Calculated properties

Ti₄PtS₁₀ [C2/m]
functional: r2SCAN+rVV10
computed minimum direct band gap: 0.513 eV